KH₂C₁₀O₈S₄ (#2)
functional: r²SCAN
interband ε_2 at 3 eV: 1.3
interband ε_2 at 5 eV: 3.2